- cubic yttrium oxide (#206), Ca_Y, charge 0, spin 1/2, on the Y site with 6 O at a mean 2.28 Å, about C1 symmetry, nucleus: Y with 6 O at 2.22 to 2.31 Å, 2.3 Å from the atom with the most spin: r2SCAN on HSE06 geometries (remark: a lower, rearranged state exists; the isotropic part lacks core polarization) isotropic HFCC of ⁸⁹Y 7.09 MHz, anisotropic ⁸⁹Y hyperfine parameter b (A∥ = a + 2b) -0.34 MHz